Simulation summary

We ran r2SCAN on ZnCuAs (#186) and found that its bulk-to-shear modulus ratio is 2.58, its longitudinal sound velocity is 4.40 km s⁻¹, its shear-wave speed c_s is 2.23 km s⁻¹, its mean sound speed is 2.50 km s⁻¹, its Θ_D is 285 K and its minimum lattice thermal conductivity κ_min is 0.72 W/mK.
We ran r2SCAN+rVV10 on YLa₂As₃ (#139) (remark: metallic, and in good metals electrons carry most of the heat) and found that its bulk-to-shear modulus ratio is 1.56, its longitudinal sound velocity is 4.85 km s⁻¹, its shear-wave speed c_s is 2.85 km s⁻¹, its mean sound speed is 3.16 km s⁻¹, its Θ_D is 311 K and its minimum lattice thermal conductivity κ_min is 0.64 W/mK.
We ran r2SCAN on ScBiSbO₆ (#163) (remark: metallic, and in good metals electrons carry most of the heat) and found that its bulk-to-shear modulus ratio is 1.95, its longitudinal sound velocity is 6.08 km s⁻¹, its shear-wave speed c_s is 3.35 km s⁻¹, its mean sound speed is 3.74 km s⁻¹, its Θ_D is 474 K and its minimum lattice thermal conductivity κ_min is 1.3 W/mK.
We ran r2SCAN on SnV₄C₂S (#187) (remark: metallic, and in good metals electrons carry most of the heat) and found that its bulk-to-shear modulus ratio is 1.76, its longitudinal sound velocity is 6.72 km s⁻¹, its shear-wave speed c_s is 3.82 km s⁻¹, its mean sound speed is 4.25 km s⁻¹, its Θ_D is 547 K and its minimum lattice thermal conductivity κ_min is 1.5 W/mK.